Within HSE06, CPb3 (Pmmn) (remark: doubtful: it includes the strain energy of another functional's geometry) is found to have a ΔEf of 0.91 eV atom⁻¹. Within OFR2, InGaSb2 (#115) is found to have a ΔEf of 0.04 eV atom⁻¹. BaLaAgSe3 (#11) was studied in PBEsol, where its ΔEf equals -1.59 eV atom⁻¹. TiMnIrRu (#131) was studied in r²SCAN+rVV10, where its ΔEf equals -0.66 eV atom⁻¹. BeAg2PbS4 (#121) was studied in HSE06 (remark: doubtful: it includes the strain energy of another functional's geometry), where its ΔEf equals -0.35 eV atom⁻¹. Within SevenNet-l3i5 (machine-learned potential), GdNbS4 (#15) is found to have a ΔEf of -1.31 eV atom⁻¹. Ag2HfSSe2 (C2/m) was studied in r2SCAN, where its ΔEf equals -0.83 eV atom⁻¹. Within TM, Nb2Fe2In (#127) (remark: doubtful: it includes the strain energy of another functional's geometry) is found to have a ΔEf of 0.00 eV atom⁻¹.